First-principles data

At the r²SCAN level, a Zn atom (neighbours O at 1.96, 1.98, 2.00 and 2.14 Å; H at 1.72 Å; nearest metal In at 3.06 Å; 1.72 Å from the defect) at interstitial H (charge 0; as H on metal; nearest metals Zn at 1.7 Å, Zn at 1.9 Å, Zn at 2.5 Å, Zn at 3.1 Å and Zn at 3.1 Å) in amorphous In-Zn-O with In:Zn = 1:1 (remark: a learned potential made the glass; the structure isn't a minimum in HSE06; the isotropic part lacks core polarization; this form is never the stable one in HSE06) shows an isotropic part of the ⁶⁷Zn hyperfine interaction of -35.7 MHz, a smallest-magnitude principal value of the ⁶⁷Zn hyperfine tensor of -18.6 MHz, a ⁶⁷Zn hyperfine tensor eigenvalue of second-largest magnitude of -37.8 MHz and a largest-magnitude principal value of the ⁶⁷Zn hyperfine tensor of -50.7 MHz.
According to transition-state theory on optB88-vdW//r2SCAN+rVV10, HfCl4 adsorbed on a full inhibitor layer of bis(dimethylamino)dimethylsilane (bound by SiMe2(NMe2)2 → SiC6H17N2* + ½ H2; 1.2 per nm²), less one molecule per cell, on clean Pt(111) (1.67 nm² cell, gas at 10 Pa) (remark: not checked against measurements; a better pose may have been missed; with estimated vibrations) has a log10 of the equilibrium site occupancy (fraction of sites) by the intact molecule at 250 °C, neglecting reactions of 0.0.
At the binary-encounter-Bethe (BEB) theory on Hartree-Fock orbitals with an ωB97M-V threshold level, gaseous WCl2Br3 (name: tribromodichlorotungsten) (remark: not checked against measurements; its ionization threshold is unsure; Hartree-Fock's electronic state may differ from DFT's) shows an electron-impact ionisation rate coefficient for Maxwellian electrons at kT = 2 eV of 6e-16 m³/s, an electron-impact ionisation rate coefficient for Maxwellian electrons at kT = 3 eV of 4.8e-15 m³/s, an electron-impact ionisation rate coefficient for Maxwellian electrons at kT = 5 eV of 3.1e-14 m³/s and an electron-impact ionisation rate coefficient for Maxwellian electrons at kT = 10 eV of 1.6e-13 m³/s.
According to r2SCAN + T-matrix and Boltzmann transport, a Cr dopant on a B site in cubic boron arsenide (F-43m, no. 216) (charge +1, 2 unpaired electrons, no free-carrier scattering, 1e20 defects/cm³) (remark: this method missed its lab check on dopants that give free carriers; leaves out scattering by the defect's spin or reorientation) has a mean inverse phonon lifetime at 1.5 THz from the defect mass difference alone of 0.074 ns⁻¹, a mean inverse phonon lifetime at 2 THz from the defect mass difference alone of 0.26 ns⁻¹, a mean inverse phonon lifetime at 3 THz from the defect mass difference alone of 1.9 ns⁻¹, a mean inverse phonon lifetime at 4 THz from the defect mass difference alone of 13 ns⁻¹, a mean inverse phonon lifetime at 6 THz from the defect mass difference alone of 14 ns⁻¹ and a mean inverse phonon lifetime at 8 THz from the defect mass difference alone of 5.9 ns⁻¹.
At the r2SCAN + T-matrix and Boltzmann transport level, interstitial Al in zinc-blende BP (F-43m) (charge +3, no free-carrier scattering, 1e20 defects/cm³) (remark: this method missed its lab check on dopants that give free carriers) shows a decrease in the lattice contribution to the thermal conductivity at 300 K of 49 % and an increase in thermal resistivity at 300 K of 2.0 m K/kW.
According to PBE0-D3(BJ)//ωB97X-D3(BJ), dissociative electron attachment to gas-phase PbF3 yielding PbF2⁻ + F (remark: not checked against measurements) has a thermodynamic threshold energy at 0 K of 0.18 eV.
According to ωB97M-V//ωB97X-D3(BJ), gaseous TaF4Cl (name: chlorotetrafluorotantalum) has a chlorine 3p content of the orbital vacated by vertical electron removal of 86 %, a fluorine 2p content of the orbital vacated by vertical electron removal of 12 % and a root-mean-square orbital radius r_rms of the electron removed by vertical ionization of 1.4 Å.
According to rev-vdW-DF2 on r2SCAN+rVV10 geometries, one Na adatom on freestanding perfect 1H-MoS2 monolayer with the in-plane lattice expanded by 2% biaxially (remark: not checked against measurements) has a penetration barrier through the sheet from the landing site of 6.77 eV.
According to scalar-relativistic CCSD(T), an isolated pair of neutral Ca and Ga atoms (lowest electronic state found, spin-unrestricted) (remark: unlike r2SCAN's) has a number of spin-up minus spin-down electrons with the atoms 1 Å apart of 1, a number of spin-up minus spin-down electrons with the atoms 1.6 Å apart of 3 and a number of spin-up minus spin-down electrons with the atoms 2.6 Å apart of 1.
At the PBE0-D3(BJ)/SMD//B3LYP-D4 level, H2O2-induced Si–C bond oxidation in aqueous medium for a cluster mimicking low-k SiOC:H (SiF3-CH3) (3 further explicit waters, etchant at 1 mol/L, multistep oxidation) (remark: this method missed its lab check; in ωB97M-V/SMD it lies below a neighboring minimum, so is no barrier from that side) shows a relative Gibbs energy of TS1 (Si-O bond forming and H transfer, 25 °C, separated reactants taken as zero) of 48.9 kJ/mol.
At the PBEsol ΔSCF on HSE06 geometries level, an Al atom (bonded to 3 O at 1.79 to 1.88 Å and 1 Al at 2.60 Å; 1.5 Å from the defect's centre; 4.3 Å into the amorphous Al2O3 from the interface) at an O vacancy (charge -2; 4.4 Å into the amorphous Al2O3 from the interface) in a stack of a-Al2O3 on a-SiO2 (remark: atoms' shifts narrowly missed their lab check; one small model of the interface; includes a wider rearrangement of the stack; the frozen core made Al's shifts 12% off in test molecules) shows a ΔE_B(Al 2p) referenced to the average line position inside the a-Al2O3 layer without the defect of -1.88 eV, an initial-state contribution to the Al 2p core-level shift relative to the mean line position inside defect-free amorphous Al2O3 of -1.29 eV and an Al 2p CLS, screening part (ref. mean line inside defect-free a-Al2O3) of -0.59 eV.
According to DFT-LDA, perovskite SrTiO3 with 3 Y for Sr and 3 Al for Ti in 8 formula units (one quasi-random cell, stress-free, space group P1, pseudocubic axes a ≤ b ≤ c, single domain at 0 K and fixed strain) (remark: the same calculation in r2SCAN+rVV10 missed its lab check; the cell is polar, so this may be a frozen ferroelectric's response; omits the quantum motion that keeps real SrTiO3 non-polar) has a directionally averaged static relative permittivity ε_r of 63.6, a static dielectric tensor component ε_aa of 71.5, an ε_b(0) of 78.6 and a static permittivity ε_c of 40.6.
At the r²SCAN level, an O atom (bonded to 1 In, 1 Ga and 2 Zn; 3.18 Å from the defect) at interstitial H (charge +1; as a hydroxyl; nearest metals Zn at 2.4 Å, Zn at 2.5 Å, Ga at 2.6 Å, In at 2.7 Å and In at 2.8 Å) in amorphous In-Ga-Zn oxide (In:Ga:Zn = 4:2:3) (remark: such values missed their lab check; a learned potential made the glass) shows a NQCC C_Q for ¹⁷O of -2.85 MHz and an electric field gradient asymmetry parameter of 0.35.
At the RPBE on r2SCAN geometries level, an Ru atom dissolved interstitially in amorphous Ta2N (relaxed from the largest voids, mean over sites) (remark: the same calculation in r2SCAN missed its lab check; a learned potential made the glass; other atoms move most in some hops; the glass settled further at some sites; single hops understate the barrier to diffusion) shows a min E_m (single hop) of 1.44 eV and a saddle-point solution energy of the lowest-barrier hop vs. bulk Ru of 1.60 eV.
According to rev-vdW-DF2, the dissociation Al(C2H5)(acac)* → Al(C2H5)* + acac* on the Al/Sc-terminated Al3Sc(111) surface (acac: acetylacetonate) (remark: this method puts whole depositions too far uphill) has a reaction energy for separately adsorbed reactants and products of 0.10 eV.
At the r²SCAN level, Al-doped Ge (Fd-3m, 3.4×10²⁰ cm⁻³, 0.781 at.% substitutional Al) (periodic array of neutral dopants, at the undoped r2SCAN lattice, no spin-orbit coupling, conduction band edge taken at L) (remark: not checked against measurements) shows a CBM-referenced Gamma-valley energy of the dopant-free host of -0.062 eV, a Δ(E_Γ − E_c) of the Γ conduction valley on doping of 0.010 eV, a Δ-valley energy at 0.81 Γ–X relative to the CBM (undoped) of 0.346 eV and a change with doping in the height above the conduction band edge of the valley lying 0.81 of the way from Γ to X of -0.008 eV.
At the r²SCAN level, an O atom (bonded to 2 In and 1 Ga at 1.92 to 2.14 Å) in amorphous In-Ga-O with In:Ga = 1:2 (defect-free, quenched sample 2) (remark: such values missed their lab check; a learned potential made the glass) shows a NQCC C_Q for ¹⁷O of 5.59 MHz and an electric field gradient asymmetry parameter of 0.67.
At the ωB97M-V//ωB97X-D3(BJ) level, the gas-phase dissociation AlCl3(AsH3)⁻ → AlCl2(AsH3)⁻ (as loosely held pieces) + Cl (remark: not checked against measurements) shows a D(0 K) of 3.89 eV.
According to r2SCAN on HSE06 geometries, an In-site vacancy paired with a F dopant on an O site in bixbyite indium oxide (charge -1, spin 1/2, on the In site with 6 O at a mean 2.19 Å, about C1 symmetry, nucleus: O with 3 In at 2.10 to 2.11 Å, 2.99 Å from the atom with the most spin) (remark: this charge is never the stable one; in a test radical the isotropic part was over 25% off the all-electron value) has an a_iso(¹⁷O) of -9.74 MHz and a ¹⁷O anisotropic hfi parameter (A∥ − a)/2 of -9.16 MHz.
At the B2GP-PLYP-D3(BJ)//ωB97X-D3(BJ) level, the gas-phase negative-ion formation process XeF + e⁻ → F⁻ + Xe (remark: not checked against measurements) shows a thermodynamic threshold energy at 0 K of -3.24 eV.
At the a mean-field microkinetic model on rev-vdW-DF2 (worse than guessing on published processes) level, thermal atomic layer deposition of NiAl by sequential pulses of Ni(CO)4 and AlH3(N(CH3)3) on the Al/Ni-terminated NiAl(110) surface (doses: 10 Pa for 2 s then 100 Pa for 10 s, with 5 s purges) (remark: this model missed its lab check; growth from the precursor alone may be false; the model has no sink for the precursor's carbon, so any that stays limits growth; unlimited, CVD-like growth from an endless supply of gas, off the film's composition, with solid Al2O3 favoured; the co-reactant alone keeps depositing its own metal) shows a net growth per cycle (GPC) of Al at 100 °C of 1.4e+06 atoms/nm² and a net growth per cycle (GPC) of Ni at 100 °C of 4.4 atoms/nm².
According to HSE06 on r2SCAN geometries, an O atom (bonded to 1 In, 1 Ga and 1 Zn; 3.40 Å from the defect) at interstitial H (charge -1; as H on metal; nearest metals Zn at 1.7 Å, Ga at 1.8 Å, Ga at 3.0 Å, Zn at 3.3 Å and Ga at 3.3 Å) in amorphous InGaZnO4 quenched at 3 K/ps (remark: such values missed their lab check; a learned potential made the glass; usually not the lowest form at this charge; includes a lasting rearrangement of the glass) has a NQCC C_Q for ¹⁷O of 5.67 MHz.
At the PBE0-D3(BJ) on r2SCAN+rVV10 geometries level, the reaction Si-O + H2O → Si-OH + H-O of one molecule with one Si-O bond in SiO2 glass with six Si atoms per OH group (represented by Si36O75H6) (at one 1.61 Å bond picked as typical, with the attacked Si bonded to 4 O, and the leaving O to 2 Si at an angle of 171° to the bond) (remark: the same calculation in r2SCAN+rVV10 missed its lab check on reaction energies; the glass is a bond-switching model) shows a ΔE_rxn (vs. free molecule + empty glass, negative = favourable) of -0.09 eV.
At the LAK ΔSCF on r2SCAN geometries level, an In atom (with a share of the trapped electrons; neighbours O at 2.12, 2.16, 2.23, 2.29 and 2.41 Å; nearest metal In at 2.87 Å; 3.69 Å from the defect) at interstitial H (charge -1; as a hydroxyl; nearest metals Ga at 2.6 Å, In at 2.6 Å, Ga at 2.6 Å, In at 2.7 Å and Ga at 3.1 Å) in amorphous InGaZnO_x (In/Ga/Zn molar ratio 2/2/1) (remark: not checked against measurements; a learned potential made the glass; it may ionize in a larger cell; metals trap two of the electrons, and in HSE06 such forms are almost never as stable as charge +1; without the cell's charged background, about 0.2 eV higher per unit of positive charge) shows a ΔBE(In 3d) relative to the In mean in the defect-free film of -0.12 eV.
According to rev-vdW-DF2, SiClCH3 adsorbed on Ru/Si-terminated CsCl-type RuSi(110) (remark: this method missed its lab check) has a reaction energy of formation from gaseous CH4, SiH4, HCl and H2 of -1.68 eV.
According to r2SCAN+rVV10, one Cu atom on free-standing pristine monolayer h-BN (remark: this method missed its lab check) has an E_bind at the most favourable binding site, free-atom reference, positive when bound of 0.58 eV, an E_TS (through-sheet penetration, free atom = 0) of 5.89 eV, a formation energy at the most stable site, referenced to bulk Cu of 3.56 eV and an energy relative to bulk Cu at the transition state for passing through of 10.02 eV.
According to r2SCAN+rVV10, the reaction SiH2Br2(g) → SiH2Br* + Br* (dissociative adsorption) at two bonded surface atoms (bare Si and bare Si) on otherwise passivated Si(110):H surface (1.25 nm² cell) has a length of the new Si-Si bond in the product of 2.36 Å and a length of the new bromine–silicon bond in the reaction product of 2.26 Å.
At the HSE level, Ir on In's site in zinc-blende InP (F-43m) (net spin 1 μB at charge +1 and 2 μB at charge 0) (remark: the spin is unsure) shows a (0/+) donor level above the valence band of 0.70 eV and a (0/+) donor level below the conduction band of 0.65 eV.
According to r2SCAN+rVV10, a surface Si atom (bonded to 4 Ni and Si, and to F of the adsorbate; 0.1 Å above the adsorbate-free surface's top heavy atom; one of 2 alike) beside reacted WF6 (split into F5W (on Si) and F (on Si)) on clean NiSi(010) (Pnma setting, b the shortest axis) (coverage 0.89 per nm²) (remark: the thin slab distorts; the surface is metastable, as it has a lower form; other products may be lower) has a smallest bonded Si–Ni distance of 2.27 Å, a maximum bond distance r_max(Si–Ni) of 2.44 Å, an interatomic distance between bonded Si atoms of 2.49 Å and a silicon–fluorine bond distance to the adsorbate of 1.60 Å.
At the HSE06-D3(BJ)//r2SCAN+rVV10 level, the reaction O-H* + WCl5 → O-WCl4* + HCl on a-Al2O3 (7.2 OH/nm²) (1.11 nm² cell) (remark: r2SCAN+rVV10 missed its lab check on barriers; a lower path may exist; includes a surface proton's move; one patch of a glass that a learned potential made; the adsorbed molecule has a nearly broken bond; the slab has a lower form) shows a reaction barrier from the adsorbed state of 0.87 eV.
At the r2SCAN+rVV10 level, polar orthorhombic (Pca21) HfO2 ((001) film at -2% biaxial strain, uniform polarization reversal with oxygen crossing the cation planes, through Pbcm) (remark: not checked against measurements) shows an activation barrier for ferroelectric switching of 164.6 meV per formula unit and a spontaneous polarisation along c, taken as half the switched charge of 66.7 μC/cm2.
At the HSE06 on r2SCAN geometries level, an O atom (bonded to 3 In and 1 Ga; 3.65 Å from the defect) at an O vacancy holding two H (charge +2; as one H on metal and a hydroxyl; the missing O was bonded to 3 In and 1 Zn; nearest metals Zn at 1.8 Å, In at 2.1 Å, In at 2.4 Å, In at 2.4 Å and Ga at 3.8 Å) in amorphous In-Ga-Zn oxide (In:Ga:Zn = 2:1:1) (remark: such values missed their lab check; a learned potential made the glass) shows a NQCC C_Q for ¹⁷O of -1.75 MHz.